DFT results

Compound, Theory, Remark, Standard deviation over sites of the (+1/-1) transition level (only hydride configurations counted for charge -1) [eV]
H at an interstitial site in a-InGaZnO₄, HSE06 hybrid DFT, a learned potential made the glass; not checked against measurements; the RPA puts such levels lower in energy, 0.18